DFT results

Calculations on a short-circuited Ru(0001)/wurtzite Al0.67Sc0.33N(0001)/Ru(0001) capacitor (8 cation planes thick, ordered alloy with zigzag chains of the rarer cation, hcp Ru strained to fit the film, abrupt single-domain model, with 1/3 N removed for each outermost cation at its top interface, polarized toward the top interface) with r²SCAN+rVV10 (remark: not checked against measurements) yield a normal component of the zero-field polarization for the geometry of the film's central layers, measured from the centrosymmetric layered hexagonal structure of 103.7 μC/cm², a mid-film electric displacement of 102.2 μC/cm², a through-thickness strain in the middle of the film relative to bulk strained to the same in-plane lattice of -0.1 % and an avg. out-of-plane polar cation–anion offset (bulk) of 0.50 angstrom.
Calculations on a shorted capacitor of tetragonal (P4mm) PbZr0.5Ti0.5O3 (001) between Ru(0001) electrodes (11 cation planes thick, ending in (Zr,Ti)O2, ordered alloy, hcp Ru strained to fit the film, abrupt single-domain model) with r²SCAN+rVV10 (remark: not checked against measurements) yield a zero-field out-of-plane polarisation of the structure at the centre of the film of 81.8 μC/cm², a mid-film electric displacement of 81.0 μC/cm², a through-thickness strain in the middle of the film relative to bulk strained to the same in-plane lattice of -0.2 % and an avg. out-of-plane polar cation–anion offset (bulk) of 0.42 angstrom.
With r²SCAN+rVV10, we obtain for the CoSi2(001)/Pca2_1-Hf0.5Zr0.5O2(001)/CoSi2(001) junction in short circuit with Si termination of both electrodes (8 cation planes thick, ordered alloy, fluorite-type CoSi2 strained to fit the film, abrupt single-domain model, polarization counted from cubic fluorite, with 1 O added for each outermost cation at its top interface, polarized away from the top interface) (remark: not checked against measurements; the electrode is strained by up to 5.1%) a zero-field P_z of the mid-film structure (cubic fluorite reference) of 55.7 μC/cm², a mid-film electric displacement of 55.9 μC/cm² and a through-thickness strain in the middle of the film relative to bulk strained to the same in-plane lattice of -0.1 %.
Calculations on a shorted capacitor of wurtzite Al0.67Sc0.33N (0001) between Pt(111) electrodes (8 cation planes thick, ordered alloy with zigzag chains of the rarer cation, fcc Pt strained to fit the film, single domain, with 1/3 F added for each outermost cation at its top interface, polarized toward the top interface) with r²SCAN+rVV10 (remark: not checked against measurements) yield a normal component of the zero-field polarization for the geometry of the film's central layers, measured from the centrosymmetric layered hexagonal structure of 100.8 μC/cm², a mid-film electric displacement of 98.4 μC/cm², a through-thickness strain in the middle of the film relative to bulk strained to the same in-plane lattice of -0.4 % and an avg. out-of-plane polar cation–anion offset (bulk) of 0.50 angstrom.
Calculations on a polar Pca2_1 Hf0.5Zr0.5O2(001) slab between the (110) faces of two molybdenum electrodes shorted together (N = 8 cation planes, ordered solid solution, bcc Mo coherently strained to the film, abrupt single-domain slab, P measured from cubic Fm-3m fluorite, one monolayer of Ta in place of the top electrode's first plane, polarized away from the top interface) with r²SCAN+rVV10 (remark: not checked against measurements) yield a zero-field P_z of the mid-film structure (cubic fluorite reference) of 55.8 μC/cm², a mid-film electric displacement of 56.3 μC/cm², a through-thickness strain in the middle of the film relative to bulk strained to the same in-plane lattice of -0.1 % and an avg. out-of-plane polar cation–anion offset (bulk) of 0.29 angstrom.
Calculations on a shorted capacitor of wurtzite ZnO (0001) between Hf(0001) electrodes (8 cation planes thick, hcp Hf strained to fit the film, single domain) with r²SCAN+rVV10 (remark: not checked against measurements; an interface reacted; a band edge is near the Fermi level in r2SCAN+rVV10, so carriers may spill into the film) yield a normal component of the zero-field polarization for the geometry of the film's central layers, measured from the centrosymmetric layered hexagonal structure of 85.9 μC/cm².
With r²SCAN+rVV10, we obtain for an orthorhombic (Pca2_1) Hf0.5Zr0.5O2(001) ferroelectric capacitor with Ti-terminated TiN(111) electrodes at zero bias (8 cation planes thick, ordered alloy, rock-salt TiN strained to fit the film, single domain, polarization counted from cubic fluorite, with Sn in place of all the outermost cations at its top interface, polarized away from the top interface) (remark: not checked against measurements; an interface reacted; the film became distorted at an interface) a zero-field P_z of the mid-film structure (cubic fluorite reference) of 28.5 μC/cm², a mid-film electric displacement of 23.4 μC/cm² and a through-thickness strain in the middle of the film relative to bulk strained to the same in-plane lattice of 0.6 %.
With r²SCAN+rVV10, we obtain for a shorted capacitor of wurtzite Al0.67Sc0.33N (0001) on Mo(110) and under Ti-ended TiN(111) (8 cation planes thick, ordered alloy with zigzag chains of the rarer cation, bcc Mo and rock-salt TiN strained to fit the film, abrupt single-domain model, polarized toward the top interface) (remark: not checked against measurements; the top electrode is strained by up to 5.6%) a normal component of the zero-field polarization for the geometry of the film's central layers, measured from the centrosymmetric layered hexagonal structure of 110.9 μC/cm², a mid-film electric displacement of 112.8 μC/cm² and a through-thickness strain in the middle of the film relative to bulk strained to the same in-plane lattice of 0.6 %.
Calculations on a shorted capacitor of wurtzite Al0.75Y0.25N (0001) between N-ended HfN(111) electrodes (8 cation planes thick, ordered alloy with zigzag chains of the rarer cation, rock-salt HfN strained to fit the film, abrupt single-domain model) with r²SCAN+rVV10 (remark: not checked against measurements; an electrode reconstructed) yield a normal component of the zero-field polarization for the geometry of the film's central layers, measured from the centrosymmetric layered hexagonal structure of 112.2 μC/cm², a mid-film electric displacement of 110.0 μC/cm² and a through-thickness strain in the middle of the film relative to bulk strained to the same in-plane lattice of -0.3 %.
With r²SCAN+rVV10, we obtain for a short-circuited TiN(111)/Al0.67Sc0.33N(0001)/TiN(111) capacitor with a wurtzite film and Ti-terminated electrodes (8 cation planes thick, ordered alloy with zigzag chains of the rarer cation, rock-salt TiN strained to fit the film, single domain, with Si in place of all the outermost cations at its top interface, polarized away from the top interface) (remark: not checked against measurements; the electrode is strained by up to 5.6%; an interface reacted; carriers spilled into the film in r2SCAN+rVV10, so barriers and fields reflect a pinned band edge, not the interface) a normal component of the zero-field polarization for the geometry of the film's central layers, measured from the centrosymmetric layered hexagonal structure of 117.9 μC/cm² and a mid-film electric displacement of 124.7 μC/cm².
Calculations on a wurtzite-structured Zn0.67Mg0.33O(0001) thin film with tungsten-terminated WN(0001) top and bottom electrodes shorted together (8 cation monolayers, ordered supercell with zigzag chains of the less abundant cation, NiAs-type WN strained to match the film in-plane, single-domain) with r²SCAN+rVV10 (remark: not checked against measurements; an interface reacted; carriers spilled into the film in r2SCAN+rVV10, so barriers and fields reflect a pinned band edge, not the interface) yield a normal component of the zero-field polarization for the geometry of the film's central layers, measured from the centrosymmetric layered hexagonal structure of 82.6 μC/cm² and a mid-film electric displacement of 82.4 μC/cm².
With r²SCAN+rVV10, we obtain for an orthorhombic (Pca2_1) Hf0.5Zr0.5O2(001) ferroelectric capacitor with O-terminated IrO2(100) electrodes at zero bias (8 cation planes thick, ordered alloy, rutile IrO2 strained to fit the film, abrupt single-domain model, polarization counted from cubic fluorite, with 1/2 O removed for each outermost cation at its top interface, polarized away from the top interface) (remark: not checked against measurements) a zero-field P_z of the mid-film structure (cubic fluorite reference) of 45.6 μC/cm², a mid-film electric displacement of 43.1 μC/cm², a through-thickness strain in the middle of the film relative to bulk strained to the same in-plane lattice of 0.2 % and an avg. out-of-plane polar cation–anion offset (bulk) of 0.29 angstrom.